DFT results

According to revPBE, the (111) Mg3Sc surface [Pm-3m, No. 221] (thickness t = 7.8 Å) (remark: doubtful: it includes the strain energy of another functional's geometry) has a specific surface energy of 0.83 J/m2.
According to DFT (r2SCAN), the (111) Mg3Cd surface [Pm-3m, No. 221] (thickness t = 5.0 Å) (remark: doubtful: it includes the strain energy of another functional's geometry) has a specific surface energy of 0.58 J/m2.